In₃GaP₄ (Amm2), +0.75% equibiaxial strain in (001) | r²SCAN | maximum first-shell P–neighbour separation r_max 2.580 Å | ε_zz (z normal to the (001) plane) -0.776 %